Simulation summary

We ran r2SCAN+rVV10 on Lu4Po3S4 (space group C2/m) and found that its ⟨V_Bader⟩(Lu) is 14.7 Å³, its ⟨V_Bader⟩(Po) is 41.6 Å³ and its ⟨V_Bader⟩(S) is 27.1 Å³.
When RhPtTe3 (space group R-3m) is calculated with r2SCAN+rVV10, the ⟨V_Bader⟩(Pt) is 19.6 Å³, the ⟨V_Bader⟩(Rh) is 17.8 Å³ and the ⟨V_Bader⟩(Te) is 26.8 Å³.
When MgSb2Te4 (space group C2/m) is calculated with r2SCAN+rVV10, the ⟨V_Bader⟩(Mg) is 7.0 Å³, the ⟨V_Bader⟩(Sb) is 25.1 Å³ and the ⟨V_Bader⟩(Te) is 41.4 Å³.
We ran r2SCAN meta-GGA on Zn3Pt2Mg (space group P6/mmm) and found that its ⟨V_Bader⟩(Mg) is 7.3 Å³, its ⟨V_Bader⟩(Pt) is 25.2 Å³ and its ⟨V_Bader⟩(Zn) is 14.0 Å³.
When ZrHf3Si2 (space group Fmm2) is calculated with r2SCAN meta-GGA, the ⟨V_Bader⟩(Hf) is 18.1 Å³, the ⟨V_Bader⟩(Zr) is 16.5 Å³ and the ⟨V_Bader⟩(Si) is 20.8 Å³.
When PtPd2Ru (space group P4mm) is calculated with r2SCAN meta-GGA, the ⟨V_Bader⟩(Ru) is 13.3 Å³, the ⟨V_Bader⟩(Pd) is 14.7 Å³ and the ⟨V_Bader⟩(Pt) is 15.8 Å³.
We ran r2SCAN+rVV10 on C9H19AlN2 (space group Pmmn) and found that its ⟨V_Bader⟩(N) is 13.8 Å³, its ⟨V_Bader⟩(H) is 6.8 Å³, its ⟨V_Bader⟩(Al) is 4.4 Å³ and its ⟨V_Bader⟩(C) is 10.8 Å³.
When YPt4Ga (space group Cmcm) is calculated with r2SCAN meta-GGA, the ⟨V_Bader⟩(Y) is 13.7 Å³, the ⟨V_Bader⟩(Pt) is 19.7 Å³ and the ⟨V_Bader⟩(Ga) is 10.8 Å³.